Simulation summary

When In substituting for Ag (site 6 of 6) in Ag2Cu [P3m1] (1 in 24) is calculated with GGA-PBEsol, the substitution energy is -0.22 eV. We ran HSE on Li substituting for Mg (LiMg) (13-fold site) in CuInMg4 [C2/c] (1 in 16) and found that its substitution energy is -0.14 eV. When In substituting for Hg (InHg) in Ga2HgSe3Te [P1] (1 in 5) is calculated with r²SCAN, the substitution energy is 0.13 eV. When W substituting for Ta in TaNb5As2P4 [P1] (1 in 4) is calculated with HSE (remark: doubtful: the cell isn't fully relaxed), the substitution energy is 1.27 eV. When Pt substituting for Pd (site 1 of 4) in Pd13Al9 [P-3m1] (1 in 26) is calculated with r2SCAN+rVV10, the substitution energy is -0.08 eV. We ran SevenNet-l3i5 (machine-learned potential) on Pb substituting for Mg (PbMg) in MgPt2W [P4/mmm] (1 in 8) and found that its substitution energy is 1.70 eV. We ran rVV10 on Cd substituting for Sb (CdSb) (site 1 of 2) in GeSb2Te4 [R3m] (1 in 8) (remark: doubtful) and found that its substitution energy is -0.25 eV. When Al substituting for Sn (AlSn) (site 2 of 2) in Sb2Se6Sn3 [P-31m] (1 in 9) is calculated with HSE (remark: doubtful: it includes the strain energy of another functional's geometry), the substitution energy is -0.42 eV. We ran PET-OMat-S (machine-learned potential) on Co substituting for Ni (CoNi) in Au6MgNi [P4/mmm] (1 in 4) and found that its substitution energy is 0.57 eV. When Re substituting for Y (ReY) in B6Y [Pm-3m] (1 in 8) is calculated with HSE, the substitution energy is 6.35 eV. We ran BEEF-vdW on Bi substituting for Ge (BiGe) in Ge3Ti5 [P-31m] (1 in 18) and found that its substitution energy is 2.03 eV. When I substituting for Po (IPo) in Ba2CdO6Po [Fm-3m] (1 in 4) is calculated with DFT-LDA (remark: doubtful: it includes the strain energy of another functional's geometry), the substitution energy is -0.32 eV.